Zn6Pr2Ge3 (P-62m, no. 189); r2SCAN meta-GGA; enthalpy of formation: -0.49 eV atom⁻¹